Calculated properties

AgAlCr₄Se₈ (F-43m, #216) by r2SCAN + spin-orbit coupling → μ_orb of Ag (spins ∥ a) 0.004 Bohr magnetons, μ_orb of Cr (spins ∥ a) -0.004 Bohr magnetons
Ca₂TaIr₃ (P6₃/mmc, #194) by r²SCAN → density of states at the Fermi energy 0.51 per eV per atom